P on Si's site near the interface of HfO2/SiO2 on Si(001), depth 2.1 Å in the Si, upper (001) face against SiO2, interface 1 / HISS (remark: one site in one model; includes a wider rearrangement of the stack; the same calculation in HSE06 missed its lab check) / (+1/0) charge transition level above the Si VBM 0.76 eV
Pt on Si's site near the interface of Si4O5N2 on Si(001), 3.4 Å into the Si from interface 1 / TASK (remark: one site in one model) / (0/-1) charge transition level above the Si VBM 0.64 eV
O vacancy in the interface region of nitrided SiO2 on Si(001), d = 0.9 Å into Si from interface 1, 2 bonded Si neighbours / HISS (remark: one site in one model; one charge is only metastable; the same calculation in HSE06 missed its lab check) / (0/-1) charge transition level above the Si VBM 3.30 eV / (0/-2) charge transition level above the Si VBM 2.60 eV / (-1/-2) charge transition level above the Si VBM 1.90 eV
a Si vacancy with added H near the interface of Si2N2O on Si(001), 3.5 Å into the Si from interface 1 / TASK (remark: one site in one model; one charge is only metastable; a broken-symmetry spin state; the same calculation in HSE06 missed its lab check) / (+1/0) charge transition level above the Si VBM -0.22 eV
B_Si point defect near the HfO2/Si(001) interface, interface 1 (upper Si(001) against HfO2) + 0.0 Å into a-HfO2 / DFT-r2SCAN (remark: one site in one model; includes a wider rearrangement of the stack; the same calculation in HSE06 missed its lab check) / (+1/-1) charge transition level above the Si VBM 0.36 eV
Pt_Si point defect near the Si3N4/Si(001) interface, 3.9 Å deep in Si, measured from interface 1 / DFT-r2SCAN (remark: one site in one model; one charge is only metastable) / (+2/+1) charge transition level above the Si VBM -0.52 eV / (+1/0) charge transition level above the Si VBM -0.06 eV / (-1/-2) charge transition level above the Si VBM 1.12 eV